{"formula": "a-InGaZnO4 (cooling rate 3 K/ps)", "case": "O atom (bonded to 1 In, 1 Ga and 1 Zn; 3.13 Å from the defect) at interstitial H (charge -1; as a hydroxyl; nearest metals Zn at 2.4 Å, Ga at 2.5 Å, In at 2.6 Å, In at 2.7 Å and Zn at 3.0 Å)", "xc": "r2SCAN", "remark": "such values missed their lab check; a learned potential made the glass; it may ionize in a larger cell; metals trap two of the electrons, and in HSE06 such forms are almost never as stable as charge +1; includes a lasting rearrangement of the glass", "¹⁷O quadrupole coupling constant (C_Q) [MHz]": 4.39, "η_Q": 0.46}